a-InGaZnO (In:Ga:Zn = 5:1:6), O atom (neighbours Ga at 1.91 Å (which has 3 O), In at 2.10 Å (5 O), In at 2.20 Å (5 O); 3.1 Å from the defect) at an O vacancy with one H 2.0 Å away (charge -1; as H on metal; the missing O was bonded to 1 In, 1 Ga and 1 Zn; the metals nearest to the vacant site are Zn at 1.6 Å, Ga at 1.7 Å, In at 2.3 Å, Zn at 3.4 Å and In at 3.4 Å) by r2SCAN ΔSCF (remark: not checked against measurements; a learned potential made the glass; it may ionize in a larger cell; metals trap two of the electrons, and in HSE06 such forms are almost never as stable as charge +1; without the cell's charged background, about 0.2 eV higher per unit of positive charge) => O 1s binding energy relative to the average for oxygen in the defect-free film -0.65 eV
amorphous SiO2 on amorphous InGaZnO4 (model 2), O atom (bonded to 2 Ga at 1.84 to 1.86 Å and 1 Zn at 2.06 Å; 2.6 Å from the defect's centre; 3.3 Å into the amorphous InGaZnO4 from the interface) at an O vacancy with 2 N in place of 2 O beside it (charge +5; spin moment 1 μB; 4.0 Å into the amorphous InGaZnO4 from the interface) in a stack by r2SCAN ΔSCF on HSE06 geometries (remark: atoms' shifts narrowly missed their lab check; one small model of the interface; the mean of any spin-split line; includes a wider rearrangement of the stack; an unsure alignment; atoms move off their sites; the defect has rebonded away from its first site) => O 1s BE shift (reference: mean peak position inside the amorphous InGaZnO4, defect absent) 1.38 eV
Al2O3/Si(001) stack, O atom (bonded to 1 P at 1.65 Å and 1 Si at 1.67 Å with an angle of 158°; bonded to the added P; 0.1 Å into the Si from the interface) at a Si dangling bond (backed by two Si and one O) with P in place of the Si (charge 0; 0.5 Å into the Si from the interface) in a stack by HSE06 ΔSCF (remark: atoms' shifts narrowly missed their lab check; one small model of the interface; includes this model's interface dipole) => O 1s BE shift (reference: mean peak position inside the amorphous Al2O3, defect absent) -0.32 eV
SiO2 on 3C-SiC(001), O atom (bonded to 1 H at 0.96 Å and 1 Si at 1.61 Å with an angle of 120°; 3.5 Å into the amorphous SiO2 from the interface) in a stack by HSE06 ΔSCF (remark: atoms' shifts narrowly missed their lab check; one small model of the interface) => O 1s CLS vs. mean BE inside a-SiO2 0.22 eV
indium gallium oxide (amorphous, 1 In per 5 Ga), O atom (neighbours Ga at 1.81 Å (which has 4 O), Ga at 1.84 Å (4 O), Ga at 2.04 Å (3 O); 2.94 Å from the defect) at an O vacancy (charge 0; the missing O was bonded to 4 Ga; nearest metals Ga at 1.5 Å, Ga at 2.0 Å, Ga at 2.3 Å, Ga at 2.4 Å and Ga at 3.3 Å) by HSE06 ΔSCF on r2SCAN geometries (remark: not checked against measurements; a learned potential made the glass) => O 1s binding energy relative to the average for oxygen in the defect-free film 0.06 eV
fluorinated anatase TiO2(101) bearing F at 5.2 terminal and 5.2 bridging sites per nm², O atom (bonded to H and C; donating an H bond to F) of intact adsorbed acetic acid, coverage 0.86 per nm² by HSE06 ΔSCF on r2SCAN+rVV10 geometries (remark: not checked against measurements) => O 1s binding energy shift relative to O bonded to H and C in gas-phase AcOH 0.59 eV
fluorinated (001) surface of monoclinic HfO2 with a bridging F coverage of 7.6 nm⁻², O atom (bonded to N, and to Hf of the surface) of intact adsorbed N2O, coverage 0.95 per nm² by PBEsol ΔSCF on r2SCAN+rVV10 geometries (remark: not checked against measurements; one of several forms of this termination; the surface is metastable, as it has a lower form) => chemical shift ΔE_b of the oxygen 1s binding energy relative to oxygen bonded to nitrogen in N2O vapour -0.37 eV
amorphous HfO2 on an amorphous InGa3Zn2O8 substrate, O atom (bonded to 1 N at 1.26 Å and 1 Zn at 1.96 Å with an angle of 110°; bonded to the added N; 0.5 Å into the amorphous InGa3Zn2O8 from the interface) at an O vacancy with added N (charge +4; spin moment 1 μB; 0.3 Å into the amorphous HfO2 from the interface) in a stack by HSE06 ΔSCF (remark: atoms' shifts narrowly missed their lab check; one small model of the interface; the mean of any spin-split line; includes a wider rearrangement of the stack; atoms move off their sites) => XPS binding-energy shift of O 1s from the same atom's defect-free value 2.81 eV
amorphous In-Ga-Zn oxide (In:Ga:Zn = 1:1:2), O atom (of a hydroxyl; neighbours Ga at 1.87 Å (which has 4 O), In at 2.16 Å (5 O); H at 1.006 Å; 1.01 Å from the defect) at interstitial H (charge +1; as a hydroxyl; nearest metals Ga at 2.5 Å, Zn at 2.6 Å, Ga at 2.7 Å, In at 2.7 Å and In at 2.8 Å) by HSE06 ΔSCF on r2SCAN geometries (remark: a learned potential made the glass; includes a lasting rearrangement of the glass; without the cell's charged background, about 0.2 eV higher per unit of positive charge) => O 1s binding energy relative to the average for oxygen in the defect-free film 1.26 eV
hexagonal La2O3, Al_{La}-V_{O} pair, charge 0, on the O site with 4 La at 2.37 to 2.45 Å, atom: O with 1 Al at 1.84 Å and 3 La at 2.49 to 2.57 Å, 1.8 Å from the defect by r2SCAN ΔSCF (remark: such values missed their lab check) => ΔE_B(O 1s) relative to the same site in the perfect lattice 0.15 eV, O 1s BE shift referenced to the mean over O sites in the pristine host 0.28 eV, initial-state O 1s binding-energy shift with respect to the corresponding site in the pristine crystal 0.06 eV, screening contribution to the O 1s binding-energy shift with respect to the corresponding site in the pristine crystal 0.09 eV
clean Pt(111), O atom (in OH; bonded to H, and to Pt of the surface; accepting an H bond from O) of reacted H2O2 (split into 2 × OH (on Pt)), coverage 0.94 per nm² by PBEsol ΔSCF on r2SCAN+rVV10 geometries (remark: not checked against measurements; other products may be lower) => O 1s core-level shift relative to O bonded to H and O in gas-phase H2O2 (adsorbate-free surface's work function added) -5.10 eV
clean (111) facet of bixbyite-structured In2O3, O atom (bonded to H and C, and to In of the surface; donating an H bond to O) of intact adsorbed MeOH, coverage 0.56 per nm² by HSE06 ΔSCF on r2SCAN+rVV10 geometries (remark: not checked against measurements) => chemical shift ΔE_b of the O 1s binding energy relative to O bound to H and C in gaseous methyl alcohol -0.83 eV
amorphous Al2O3 on an amorphous InGaZn4O7 substrate, O atom (bonded to 3 Al at 1.79 to 1.93 Å; 3.6 Å into the amorphous Al2O3 from the interface) in a stack by PBEsol ΔSCF on HSE06 geometries (remark: atoms' shifts narrowly missed their lab check; one small model of the interface) => O 1s CLS vs. mean BE inside a-Al2O3 0.20 eV, O 1s binding-energy shift in the initial-state approximation, referenced to the mean line inside the amorphous Al2O3 layer 0.31 eV, total minus initial-state O 1s core-level shift (both relative to the mean line inside the amorphous Al2O3) -0.11 eV
a-InGaZnO (In:Ga:Zn = 2:3:1), O atom (neighbours Ga at 1.94 Å (which has 5 O), In at 2.14 Å (6 O), Zn at 2.14 Å (4 O), In at 2.17 Å (6 O); 4.0 Å from the defect) at an O vacancy holding one H (charge +1; as H on metal; the missing O was bonded to 2 Ga and 1 Zn; nearest metals Ga at 1.7 Å, Ga at 1.7 Å, Zn at 2.6 Å, Ga at 3.5 Å and Zn at 3.5 Å) by HSE06 ΔSCF on r2SCAN geometries (remark: not checked against measurements; a learned potential made the glass; includes a lasting rearrangement of the glass; without the cell's charged background, about 0.2 eV higher per unit of positive charge) => O 1s binding energy relative to the average for oxygen in the defect-free film -0.08 eV
amorphous HfO2 on an amorphous In3GaZn2O8 substrate, O atom (bonded to 2 Hf at 2.03 to 2.04 Å and 1 Zn at 2.07 Å; 2.4 Å from the defect's centre; 1.5 Å into the amorphous HfO2 from the interface) at an O vacancy with added NH (charge 0; 0.1 Å into the amorphous In3GaZn2O8 from the interface) in a stack by r2SCAN ΔSCF on HSE06 geometries (remark: atoms' shifts narrowly missed their lab check; one small model of the interface; a lower structure may be missing) => O 1s BE shift (reference: mean peak position inside the amorphous HfO2, defect absent) -0.81 eV
a-InGaZnO (In:Ga:Zn = 5:1:3), O atom (neighbours Zn at 2.02 Å (which has 3 O), Zn at 2.04 Å (4 O), In at 2.12 Å (5 O), In at 2.18 Å (5 O); 2.82 Å from the defect) at an O vacancy holding one H (charge +1; as H on metal; the missing O was bonded to 2 In and 2 Zn; nearest metals In at 1.9 Å, Zn at 2.0 Å, Zn at 2.4 Å, In at 2.6 Å and Ga at 3.5 Å) by HSE06 ΔSCF on r2SCAN geometries (remark: not checked against measurements; a learned potential made the glass; without the cell's charged background, about 0.2 eV higher per unit of positive charge) => O 1s binding energy relative to the average for oxygen in the defect-free film 0.44 eV
H-terminated Si(110) (one H per top-layer Si atom), O atom (in C5H3F6O2; bonded to H and C; donating an H bond to O) of reacted hexafluoroacetylacetone (enol) (turned into C5H3F6O2 (with H from the slab, on Si)), coverage 0.80 per nm² by HSE06 ΔSCF on r2SCAN+rVV10 geometries (remark: not checked against measurements; other products may be lower) => oxygen 1s core-level binding-energy shift relative to O bonded to H and C in gaseous Hhfac -2.03 eV
bare Co(0001), O atom (in ClMoO2; bonded to Mo, and to 2 Co of the surface) of the adsorbed product of the step MoO2Cl2 → MoO2Cl* + Cl*, coverage 1.19 per nm² by PBEsol ΔSCF on r2SCAN+rVV10 geometries (remark: not checked against measurements; the product may have lower forms) => BE(O 1s) + Φ(adsorbate-free surface) − BE(O 1s, O bonded to Mo in MoO2Cl2 gas) -2.72 eV
amorphous HfO2 on monolayer WS2, O atom (bonded to 4 Hf at 2.11 to 2.34 Å; 2.4 Å from the defect's centre; 4.7 Å into the amorphous HfO2 from the interface) at an O vacancy (charge +2; 5.2 Å into the amorphous HfO2 from the interface) in a stack by HSE06 ΔSCF on HSE06+D3(BJ) geometries (remark: atoms' shifts narrowly missed their lab check; one small model of the interface; includes a wider rearrangement of the stack) => XPS binding-energy shift of O 1s from the same atom's defect-free value 0.98 eV
SiO2/GaN stack with interfaces on the polar GaN faces, O atom (bonded to 2 Si at 1.61 Å with an angle of 173°; 3.1 Å from the defect's centre; 2.5 Å into the amorphous SiO2 from the interface at the Ga face (0001) of GaN) at a Ga dangling bond (backed by three N) with added F (charge 0; at the interface at the Ga face (0001) of GaN) in a stack by HSE06 ΔSCF (remark: atoms' shifts narrowly missed their lab check; one small model of the interface) => O 1s BE shift (reference: mean peak position inside the amorphous SiO2, defect absent) -0.67 eV
bare Cu2O(111) surface, O atom (bonded to C, and to Cu of the surface) of intact adsorbed acetic acid, coverage 0.81 per nm² by PBEsol ΔSCF on r2SCAN+rVV10 geometries (remark: not checked against measurements; another termination may be more stable; the surface is metastable, as it has a lower form; includes a rearrangement of the slab) => chemical shift ΔE_b of the oxygen 1s binding energy relative to oxygen bonded to carbon in AcOH vapour -0.21 eV
amorphous In-Zn oxide (In:Zn = 1:1), O atom (neighbours Zn at 1.96 Å (which has 4 O), Zn at 1.98 Å (4 O), In at 2.09 Å (5 O), In at 2.28 Å (6 O)), defect-free, quenched sample 7 by LAK ΔSCF on r2SCAN geometries (remark: not checked against measurements; a learned potential made the glass) => O 1s binding energy relative to the average for oxygen in the defect-free film 0.40 eV
HfSiO4 [#141], V_{O}-H_{i} pair, charge +1, atom: O with 1 Si at 1.61 Å and 2 Hf at 2.19 to 2.23 Å, 2.4 Å from the defect by HSE06 ΔSCF on r2SCAN geometries (remark: such values missed their lab check; the H fills the vacancy) => O 1s core-electron binding energy shift (ΔCEBE) relative to the pristine lattice 0.64 eV
indium gallium oxide (amorphous, 1 In per 2 Ga), O atom (of a hydroxyl; neighbours Ga at 1.91 Å (which has 4 O), In at 2.29 Å (6 O), In at 2.33 Å (6 O); H at 0.991 Å; 0.99 Å from the defect) at interstitial H (charge +1; as a hydroxyl; nearest metals Ga at 2.4 Å, Ga at 2.5 Å, In at 2.5 Å, Ga at 2.6 Å and In at 2.8 Å) by LAK ΔSCF on r2SCAN geometries (remark: a learned potential made the glass; without the cell's charged background, about 0.2 eV higher per unit of positive charge) => O 1s binding energy relative to the average for oxygen in the defect-free film 1.79 eV
HfO2/SiO2 on Si0.75Ge0.25(001) strained to Si, O atom (bonded to 2 Si at 1.65 to 1.66 Å with an angle of 142°; 2.1 Å from the defect's centre; 0.1 Å into the Si0.75Ge0.25 from the Si0.75Ge0.25/SiO2 interface at the channel's upper face) at a Si dangling bond (backed by one Ge, one O and one Si) with added F (charge 0; 0.2 Å into the Si0.75Ge0.25 from the Si0.75Ge0.25/SiO2 interface at the channel's upper face) in a stack by r2SCAN ΔSCF on HSE06 geometries (remark: atoms' shifts narrowly missed their lab check; one small model of the interface; the alloy is an ordered stand-in) => XPS binding-energy shift of O 1s from the same atom's defect-free value 0.17 eV
Si2N2O/Si(001) stack, O atom (bonded to 2 Si at 1.65 to 1.66 Å with an angle of 131°; 0.7 Å from the defect's centre; 3.3 Å into the amorphous Si2N2O from the interface) at an N vacancy (charge 0; spin moment 1 μB; 2.7 Å into the amorphous Si2N2O from the interface) in a stack by r2SCAN ΔSCF on HSE06 geometries (remark: atoms' shifts narrowly missed their lab check; one small model of the interface; the mean of any spin-split line; atoms move off their sites) => O 1s BE shift (reference: mean peak position inside the amorphous Si2N2O, defect absent) 0.03 eV
ordered Hf0.5Zr0.5O2 [#7], C_{O}-Ti_{Hf} pair, polar orthorhombic phase, Hf and Zr in alternate (001) planes, charge +2, on the O site with 2 Hf at 2.04 to 2.13 Å and 1 Zr at 2.17 Å, atom: O with 1 C at 1.46 Å, 1 Ti at 2.03 Å, 1 Zr at 2.35 Å and 1 Hf at 2.64 Å, 1.5 Å from the defect by PBEsol ΔSCF on r2SCAN geometries (remark: such values missed their lab check) => ΔE_B(O 1s) relative to the same site in the perfect lattice 1.72 eV, O 1s BE shift referenced to the mean over O sites in the pristine host 1.49 eV
Al2O3 on (0001)-oriented SiC (4H polytype), O atom (bonded to 1 H at 0.97 Å, 1 Si at 1.73 Å and 1 Al at 1.93 Å; bonded to the added H; 0.8 Å into the amorphous Al2O3 from the interface at the Si face (0001) of 4H-SiC) at interstitial H (charge +1; 1.2 Å into the amorphous Al2O3 from the interface at the Si face (0001) of 4H-SiC) in a stack by r2SCAN ΔSCF on HSE06 geometries (remark: atoms' shifts narrowly missed their lab check; one small model of the interface) => O 1s BE shift (reference: mean peak position inside the amorphous Al2O3, defect absent) 1.82 eV
HfO2/Si(001) stack, O atom (bonded to 4 Hf at 2.05 to 2.30 Å; 2.5 Å from the defect's centre; 3.4 Å into the amorphous HfO2 from the interface) at an O vacancy (charge +2; 2.7 Å into the amorphous HfO2 from the interface) in a stack by HSE06 ΔSCF (remark: atoms' shifts narrowly missed their lab check; one small model of the interface; includes a wider rearrangement of the stack; atoms move off their sites) => O 1s BE shift (reference: mean peak position inside the amorphous HfO2, defect absent) 0.47 eV
a-InGaZnO (In:Ga:Zn = 1:3:2), O atom (neighbours Ga at 1.93 Å (which has 5 O), Ga at 1.99 Å (5 O), Ga at 2.03 Å (4 O), In at 2.28 Å (5 O); 2.35 Å from the defect) at an O vacancy (charge 0; the missing O was bonded to 1 In and 2 Ga; nearest metals Ga at 1.6 Å, Ga at 1.8 Å, In at 2.5 Å, Ga at 3.0 Å and Zn at 3.2 Å) by LAK ΔSCF on r2SCAN geometries (remark: not checked against measurements; a learned potential made the glass) => O 1s binding energy relative to the average for oxygen in the defect-free film 0.18 eV
SiO2-on-Si(001) system compressed by 1.5% along both in-plane axes, O atom (bonded to 1 H at 1.05 Å and 2 Si at 1.72 Å; bonded to the added H; 4.2 Å into the amorphous SiO2 from the interface) at interstitial H (charge +1; 4.8 Å into the amorphous SiO2 from the interface) in a stack by PBEsol ΔSCF on HSE06 geometries (remark: atoms' shifts narrowly missed their lab check; one small model of the interface) => XPS binding-energy shift of O 1s from the same atom's defect-free value 2.91 eV, ΔE_B^initial(O 1s) vs. the same atom without the defect 2.92 eV, O 1s chemical shift due to final-state effects, relative to the same atom in the defect-free system -0.01 eV
hydroxylated monoclinic ZrO2(-111), with 4.5 bridging OH per nm², O atom (bonded to N, and to Zr of the surface) of intact adsorbed N2O, coverage 0.75 per nm² by PBEsol ΔSCF on r2SCAN+rVV10 geometries (remark: not checked against measurements; less sure, as electrons probably drifted into a level that the hole pulls down) => chemical shift ΔE_b of the oxygen 1s binding energy relative to oxygen bonded to nitrogen in N2O vapour -1.41 eV